crystal & case & theory & remark & z_max(molecules) − z_max(uncoated surface), excluding H atoms [Å] \\
\hline
adsorbate-free Al(111) surface & ordered monolayer of the alcohol C18H38O (R-OH → RO* + ½ H2, R = octadecyl), 4.15 molecules per nm², 2 per cell & rev-vdW-DF2 & this kind of calculation missed its lab check & 18.8 \\
adsorbate-free Rh(111) surface & ordered monolayer of the amine C6H7N (R-NH2 → RNH2*, R = phenyl), 4.02 molecules per nm², 2 per cell & rev-vdW-DF2 & this kind of calculation missed its lab check & 5.3 \\
bare Ta(110) & ordered monolayer of the amine C4H11N (R-NH2 → RNH2*, R = butyl), 3.72 molecules per nm², 2 per cell & rev-vdW-DF2 & this kind of calculation missed its lab check & 5.6 \\
bare ZrN(100) & ordered monolayer of the carboxylic acid C11H5F17O2 (R-COOH → RCOO* + ½ H2, R = 1H,1H,2H,2H-perfluorodecyl), 3.18 molecules per nm², 2 per cell & rev-vdW-DF2 & this kind of calculation missed its lab check & 13.9 \\
bare (100) surface of TiN & ordered monolayer of the alcohol C12H26O (R-OH → RO* + ½ H2, R = dodecyl), 3.74 molecules per nm², 1 per cell & rev-vdW-DF2 & this kind of calculation missed its lab check & 11.6 \\
bare anatase TiO₂(101) slab & ordered monolayer of the thiol C6HF5S (R-SH → RS* + H*, R = pentafluorophenyl, H* on a surface anion), 3.45 molecules per nm², 2 per cell & rev-vdW-DF2 & this kind of calculation missed its lab check & 6.0 \\
adsorbate-free Ru(101̄0) surface & ordered monolayer of the amine C4H11N (R-NH2 → RNH2*, R = butyl), 3.49 molecules per nm², 2 per cell & rev-vdW-DF2 & this kind of calculation missed its lab check & 5.2 \\
adsorbate-free Pt(111) surface & ordered monolayer of the thiol C11H24OS (R-SH → RS* + ½ H2, R = 11-hydroxyundecyl), 4.28 molecules per nm², 2 per cell & rev-vdW-DF2 & this kind of calculation missed its lab check & 13.3 \\
bare β-Ga2O3(010) & ordered monolayer of the carboxylic acid C7H6O2 (R-COOH → RCOO* + H*, R = phenyl, H* on a surface anion), 4.37 molecules per nm², 3 per cell & rev-vdW-DF2 & this kind of calculation missed its lab check & 6.1 \\
bare CoSi2(111), ending in a Si-Co-Si trilayer & ordered monolayer of the carboxylic acid C9H18O2 (R-COOH → RCOO* + ½ H2, R = octyl), 5.47 molecules per nm², 2 per cell & rev-vdW-DF2 & this kind of calculation missed its lab check; includes a rearrangement of the surface & 12.2 \\
bare Co(0001) & ordered monolayer of the sulfonic acid C10H5F17O3S (R-SO3H → RSO3* + ½ H2, R = 1H,1H,2H,2H-perfluorodecyl), 3.17 molecules per nm², 1 per cell & rev-vdW-DF2 & this kind of calculation missed its lab check & 14.2 \\
bare AlN(10-10) & ordered monolayer of the phosphonic acid C12H11O3P (R-PO(OH)2 → RPO3H* + H*, R = biphenyl-4-yl, H* on a surface anion), 3.24 molecules per nm², 1 per cell & rev-vdW-DF2 & this kind of calculation missed its lab check; protons moved, so the layer isn't quite the equation's product & 9.1 \\
bare (101̄0) surface of GaN & ordered monolayer of the carboxylic acid C12H25NO2 (R-COOH → RCOO* + H*, R = 11-aminoundecyl, H* on a surface anion), 2.43 molecules per nm², 2 per cell & rev-vdW-DF2 & this kind of calculation missed its lab check & 8.5 \\
bare RuAl(110) & ordered monolayer of the alcohol C8H18O (R-OH → RO* + ½ H2, R = octyl), 5.32 molecules per nm², 2 per cell & rev-vdW-DF2 & this kind of calculation missed its lab check; r2SCAN+rVV10's magnetism here may be an artefact & 10.1 \\